Computed values

An O atom (bonded to 3 Ga; 3.85 Å from the defect) at an O vacancy holding two H (charge +2; as one H on metal and a hydroxyl; the missing O was bonded to 3 Ga; nearest metals Ga at 1.9 Å, Ga at 2.3 Å, Ga at 2.5 Å, Ga at 2.7 Å and Ga at 2.9 Å) in am-Ga$_{2}$O$_{3}$ was studied in HSE06 on r2SCAN geometries (remark: such values missed their lab check; a learned potential made the glass), where its quadrupole coupling C_Q of ¹⁷O equals 3.90 MHz. Hf-doped GaN (P63mc, 6.25% of Ga sites substituted, 2.7×10²¹ cm⁻³) (periodic dopants in the neutral charge state, lattice vectors of the r2SCAN-relaxed undoped host, spin-orbit effects omitted) was studied in LAK on r2SCAN geometries (remark: the same calculation in HSE06 missed its lab check; the Fermi level is uncertain), where its Fermi level above the valence band edge equals 4.510 eV and its rise of the absorption edge equals 2.127 eV. Within optB88-vdW//rev-vdW-DF2, the reaction SiH2I2* → SiH2I* + I* on Si-terminated IrSi(011) (axes b < a < c) precovered with 2.5 CH2CHCH2 per nm² (simulation cell of 1.57 nm² in the surface plane) (remark: the same calculation in rev-vdW-DF2 missed its lab check on clean surfaces' barriers; any barrier to entering the layer is left out; the saddle is mainly another motion than the bond's breaking) is found to have an energy of the transition state relative to the gas-phase reactant of 0.20 eV. Within r2SCAN with semicore states, an O atom (bonded to 1 In and 3 Zn at 1.96 to 2.11 Å) in In-Zn-O in the amorphous phase (In:Zn at. ratio 1:2) (defect-free, melt-quenched sample 4) (remark: such values missed their lab check; a learned potential made the glass) is found to have a quadrupole coupling C_Q of ¹⁷O of 2.10 MHz. Magnesium incorporated on the zirconium sublattice in monoclinic ZrO$_{2}$ (spin state with total moment 0 μB for defect charge 0 and 1 μB for defect charge -1) was studied in HISS (remark: one charge is never the lowest (negative U)), where its mass-weighted displacement ΔQ between the charge states (0/-1) equals 5.29 amu^½ Å and its largest displacement of an atom between the charge states (0/-1) equals 0.85 Å. An ordered monolayer of the alkyne C20H38 (R-C≡CH → RCC* + ½ H2, R = octadecyl) on bare Al(111) surface (molecular coverage 3.63 nm⁻², 1 per periodic cell) was studied in BEEF-vdW on rev-vdW-DF2 geometries (remark: not checked against measurements; a thicker slab binds a little more weakly), where its reaction energy per molecule (from the uncoated surface and the gas, negative if favourable) equals -1.66 eV. an As dangling bond (backed by one As, one Ga and one In) near the interface of Al2O3 on As-terminated In0.5Ga0.5As(001) (1.3 Å into the In0.5Ga0.5As from interface 1, the upper As-terminated (001) face of In0.5Ga0.5As against Al2O3, total charge -1, reaction: As-H + H in a bond of the channel → bare As + H2) was studied in r²SCAN (remark: one path at one site in one model; an end point may not be fully relaxed; may include a change elsewhere in the stack; the products have a lower arrangement; not checked against measurements), where its reverse barrier equals 0.42 eV. Within ωB97M-V//ωB97X-D3(BJ), the gas-phase dissociative electron attachment e⁻ + NbCl4(OiPr) → NbCl3(OiPr)⁻ + Cl (remark: not checked against measurements) is found to have a thermochemical threshold energy at 0 K of 1.14 eV. An O atom (bonded to 4 Zn; 3.53 Å from the defect) at interstitial H (charge -1; as H on metal; nearest metals Zn at 1.7 Å, Zn at 1.8 Å, Zn at 1.9 Å, Zn at 2.6 Å and Zn at 3.3 Å) in amorphous Ga-Zn oxide (Ga:Zn = 1:2) was studied in r²SCAN (remark: not checked against measurements; a learned potential made the glass; usually not the lowest form at this charge; without the cell's charged background, about 0.2 eV higher per unit of positive charge; with the core hole its sign may differ), where its initial-state O 1s binding-energy shift (relative to its element's mean in the defect-free film) equals -0.48 eV and its initial-state O 1s binding-energy shift (relative to the same atom without the defect) equals -0.05 eV. SiClI$_{3}$(ads) → SiClI$_{2}$(ads) + I(ads) on HfSi(210) (Si termination, b < c < a setting) was studied in r2SCAN+rVV10//rev-vdW-DF2 (remark: the same calculation in rev-vdW-DF2 missed its lab check; it probably has a faster way to split), where its energy of the transition state relative to the gas-phase reactant equals -2.83 eV. Within GGA-PBEsol, the band of the O-H stretch of OH bonded to two Al (2 modes per cell) at the reacting site after the step O-H* + O-SiMe2(NMe2)* → (O)2SiMe2* + HNMe2 (earlier: SiMe2(NMe2)2 binds at O-H and loses NMe2 as HNMe2) on hydroxylated α-Al2O3(0001), with 15.3 bridging OH per nm² (1.4 nm² cell) (remark: not checked against measurements; the product may have lower forms) is found to have an infrared intensity (per cell, field normal to the surface) of 20 km/mol. Within PBEsol on rescaled r2SCAN geometries, a freestanding NW (wire axis ∥ [100], D = 0.63 nm) of tetragonal Pt$_{2}$Si [No. 139] (longitudinal transport at 300 K, one 8-atom Pt$_{5}$Si$_{3}$ unit per period) (remark: not checked against measurements; partly reconstructed from the ideal cut) is found to have a ballistic conductance (Fermi level shifted by -0.2 eV) of 3.56 G₀, a ballistic conductance (Fermi level shifted by -0.1 eV) of 3.15 G₀, a ballistic conductance (Fermi level shifted by +0.1 eV) of 1.93 G₀ and a ballistic conductance (Fermi level shifted by +0.2 eV) of 2.00 G₀.